At the ωB97M-V/SMD//B3LYP-D4 with no outer waters level, the aqueous [Co(C₁₀H₁₂N₂O₈)(OH)]³⁻ ion (distorted octahedral, quartet, ligand bound by 2 amine N and 3 carboxyl O; ligand, in any protonation state: ethylenediaminetetraacetate) shows a partial charge on Co from IAO population analysis of 1.35 e, an intrinsic atomic orbital charge on the ethylenediaminetetraacetate ligand of -3.53 e, a q_IAO(OH ligand) of -0.82 e, an IAO partial charge of the most positively charged hydrogen atom of 0.356 e and a Nα − Nβ on Co of 2.75.